Computed values

LDA (VWN) gives Sc6Ga2AlInN10 (space group Amm2) (remark: doubtful: it includes the strain energy of another functional's geometry) an energy of mixing from Sc3GaAlN5 and Sc3GaInN5 in the I4mm structure of 8.597 meV/atom.